Simulation summary

reaction Ti(CH3CH(CH3)O)2* → Ti(CH3CH(CH3)O)(CH3C(CH3)O)* + H* on Si/Ti-terminated C54-TiSi2(131) (axes a < b < c) by rev-vdW-DF2 (remark: this method puts whole depositions too far uphill) → reaction energy with each species adsorbed separately 0.41 eV
antipolar Pbca phase of HfO2 with Ba substituted on 6.25% of the cation sites and 3.12% of the O sites vacant for charge compensation, clamped to the polar phase's (001) plane at -2% biaxial strain, in its own lowest orientation, one quasi-random Hf30Ba2O62 cell by HSE06 on r2SCAN+rVV10 geometries (remark: not checked against measurements) → calculated VBM–CBM gap (counting any defect levels) 5.7 eV
hydroxylated monoclinic HfO2(-111), with 2.3 terminal OH, 2.3 bridging OH and 2.3 H2O per nm², one impact of a neutral 25 eV Ar atom, incident along the normal, on a line that passes 1.16 Å from H 0.2 Å above the top and 1.18 Å from O 0.3 Å below the top, slab at 0 K, depths below the host's highest atom, negative above it by r2SCAN molecular dynamics (remark: the total energy wasn't well conserved; one trajectory, not a mean) → slab KE at t = 1.2 fs 0.00 eV, slab KE at t = 7.1 fs 0.00 eV, slab KE at t = 13 fs 0.05 eV, slab KE at t = 19 fs 1.04 eV, slab KE at t = 26.1 fs 4.64 eV, slab KE at t = 33.9 fs 6.84 eV
clean (110) surface of GaAs, C atom (bonded to H, O and 2 C) of intact adsorbed iPrOH, coverage 0.74 per nm² by PBEsol ΔSCF on r2SCAN+rVV10 geometries (remark: not checked against measurements) → C 1s CLS vs. gaseous iPrOH (C bonded to H, O and 2 C) -0.36 eV
a single Co adatom on Ir(110) by transition-state theory on PBEsol (remark: the same calculation in r2SCAN+rVV10 missed its lab check on barriers; the prefactor is assumed, and may be tenfold off) → site-exchange rate per path with a top-layer atom, 25 °C 3.1e-09 s⁻¹, site-exchange rate per path with a top-layer atom, 100 °C 4.8e-05 s⁻¹, site-exchange rate per path with a top-layer atom, 250 °C 2.8 s⁻¹, site-exchange rate per path with a top-layer atom, 400 °C 1200 s⁻¹
gaseous BCl2(hfac), name: dichloro(hexafluoroacetylacetonato)borane by ωB97X-D3(BJ) → zero point energy (ZPE) 2.076 eV
amorphous In-Ga-Zn oxide (In:Ga:Zn = 2:1:1), O atom (bonded to 3 In and 1 Zn at 1.87 to 2.42 Å), defect-free, quenched sample 8 by r2SCAN with semicore states (remark: such values missed their lab check; a learned potential made the glass) → ¹⁷O quadrupole coupling constant (C_Q) 2.45 MHz
TaN (Fm-3m), free-standing 0.78 nm thick (110) film, 5 atomic layers by r2SCAN (remark: magnetic here, unlike the bulk, perhaps spuriously) → N(EF) 0.382 states/(eV atom)
glassy TeO2, reaction Te-O + NH3 → Te-NH2 + H-O of one molecule with one Te-O bond, at one 2.03 Å bond picked as typical, with the attacked Te bonded to 4 O, and the leaving O to 2 Te at an angle of 123° to the bond by PBE0-D3(BJ) on r2SCAN+rVV10 geometries (remark: a learned potential made the glass; the attacked bond doesn't fully break) → calculated HOMO–LUMO gap of the transition-state cell at Γ 4.41 eV
bare wurtzite ZnO(10-10), ordered monolayer of the sulfonic acid C8H18O3S (R-SO3H → RSO3* + H*, R = octyl, H* on a surface anion), 2.39 molecules per nm², 2 per cell by rev-vdW-DF2 (remark: this kind of calculation missed its lab check; such changes were mostly too negative) → surface-dipole contribution to the work function change on coating (vacuum-level step, no band bending) 0.25 eV
gaseous SiCl4(PMe3), name: tetrachloro(trimethylphosphine)silicon by binary-encounter-Bethe (BEB) theory on G0W0 levels//ωB97X-D3(BJ) (remark: not checked against measurements) → Maxwellian electron-impact ionization rate coefficient at Te = 2 eV 6.8e-16 m³/s, Maxwellian electron-impact ionization rate coefficient at Te = 3 eV 6e-15 m³/s, Maxwellian electron-impact ionization rate coefficient at Te = 5 eV 4.1e-14 m³/s, Maxwellian electron-impact ionization rate coefficient at Te = 10 eV 2.2e-13 m³/s
rutile SnO2 (#136), calcium at the tin position, charge +1, spin 3/2, about Cs symmetry, nucleus: Sn with 6 O at 2.00 to 2.11 Å, 2.09 Å from the atom with the most spin by r2SCAN on HSE06 geometries (remark: the ground state is unsure; the isotropic part lacks core polarization) → a_iso(¹¹⁹Sn) 110 MHz, axial component b of the tin-119 hyperfine tensor (A∥ = A_iso + 2b) -0.43 MHz
diamond(111), with one H on each top C atom, Hf atom (in C6H18HfN3; bonded to 3 N, and to C of the surface) of the adsorbed product of the step C-H* + Hf(NMe2)4 → C-Hf(NMe2)3* + HNMe2, coverage 1.14 per nm² by r2SCAN ΔSCF on r2SCAN+rVV10 geometries (remark: its lab check passed, but had no case like this; its calibration, in a metal, may not carry over; the product may have lower forms; less sure, as electrons probably drifted into a level that the hole pulls down; less sure for a transition metal in a compound) → EB(Hf 4f7/2) (adsorbate-free surface E_vac = 0, calibrated to one experimental line) 19.97 eV
Ru substituting for W at the coincidence interface of tetragonal WSi2(110) with Ti-terminated TiN(111), one solute atom per 0.71 nm², matched at 4:9 surface cells, rotated by 0.2°, TiN strained by 1.2% and 0.4% by RPBE (remark: the same calculation in r2SCAN missed its lab check; an idealized interface, with no sites tried inside the TiN; the conductor would break within itself first) → solute-induced change in the work of separation per solute atom in the Rice-Wang model, solute on the TiN side after fracture (negative = embrittling) 1.92 eV
second transition state for aqueous OH⁻ cleaving the Si-Si bond of the Si model cluster SiH2(SiH3)-SiH3, 4 further explicit waters, etchant at 1 mol/L, associative path; at this point: Si-Si breaks by B3LYP-D4/C-PCM → Si–Si distance to the leaving group 3.685 angstrom, imaginary frequency magnitude 55 cm-1
O3 adsorbed on bare IrO2(110), coverage 0.83 per nm², intact by r2SCAN+rVV10 (remark: the thin slab distorts) → shortest interfacial O-Ir bond, adsorbate O to substrate Ir 1.93 angstrom, largest change in oxygen-oxygen bond length on adsorption 0.160 angstrom